HSE06 run on monoclinic HfO2 (P21/c), Sn on Hf's site next to Sn on Hf's site (remark: some electrons of Sn_Hf–Sn_Hf(-4) may be the host's own; the host may rearrange around Sn_Hf–Sn_Hf(-4)) finished: net spin moment at charge -4 = 0 μB
HSE06 run on diamond cubic silicon (Fd-3m), vacancy neighboring O at an interstitial site finished: net spin moment at charge +1 = 1 μB, net spin moment at charge 0 = 0 μB, net spin moment at charge -1 = 1 μB